DFT results

Crystal	Symmetry	System	Theory	Result
Li2SiSe3	Cc	on the lattice of Li2SiS3	r²SCAN+D3(BJ)-ATM	computed smallest direct gap 2.794 eV
LuZnAsO	P4/nmm	-	DD-PBE0	computed smallest direct gap 1.676 eV
BeZn4S4Te	R3m	-	HSE06	computed smallest direct gap 1.156 eV
Ag3As11	Cm	+1% biaxial strain in the (001) plane	HSE06	computed smallest direct gap 1.297 eV; energy relative to the unstrained cell 1.131 meV/atom